monoclinic ScWN3 [P2_1/m, no. 11] was studied in DFT (r2SCAN), where its theoretical bandgap equals 1.47 eV.

Within DFT (r2SCAN), AgRuF7 [P21/c] is found to have an electron effective mass along [010] of 0.88 m_e.